First-principles data

With DFT (r2SCAN), we obtain for a Zn atom (with a share of the trapped electrons; neighbours O at 1.95, 2.02 and 2.10 Å; nearest metal In at 2.69 Å; 1.61 Å from the defect) at an O vacancy (charge 0; the missing O was bonded to 2 In and 2 Zn; nearest metals Zn at 1.6 Å, In at 1.9 Å, In at 2.4 Å, Zn at 2.6 Å and Ga at 3.3 Å) in a-In–Ga–Zn–O with cation ratio In:Ga:Zn = 1:1:2 (remark: a learned potential made the glass) an excess s-electron population in the atomic sphere over that of the same atom in the absence of the defect of 0.05.

Calculations on Ti at the Σ11 (332) symmetric tilt boundary about [11̄0] in fcc Cu (substituting for Cu, 3.34 solute atoms per nm²) with LAK + Landauer transport (remark: the same calculation in r2SCAN missed its lab check on pure metals' clean boundaries; may not be converged) yield a RA_doped − RA_clean of 0.232 fΩ m², a specific resistance (resistance × area) of 0.419 fΩ m², a ⟨R⟩, average electron reflection probability of 31.9 % and an area-normalised Landauer conductance, G/A of 0.7630 ×10¹⁵ S/m².

With r2SCAN+rVV10, we obtain for the band of the S-O stretch of O bonded to S (one mode per cell) at the reacting site after the step OH* + MeSO3H → O3SMe* + H2O on hydroxyl-terminated monoclinic HfO₂(1̄11) with 2.3 terminal and 2.3 bridged OH per nm² (1.3 nm² cell) (remark: the product may have lower forms) a ⟨d⟩ of the stretching bonds of 1.444 angstrom and a bond-parallel Cartesian force constant k∥ between the two bonded atoms of 52.6 eV/Å².

With rev-vdW-DF2//r2SCAN+rVV10, we obtain for the reaction Hf(tfac)2* + 2 F* → Hf vacancy + HfF2(tfac)2(g) (tfac = trifluoroacetylacetonate) at a top Hf atom (originally bonded to 6 F) on HfF₄(100) surface (1.52 nm² cell) (remark: not checked against measurements; a state may be metastable) an E_des of the etch product of 2.95 eV.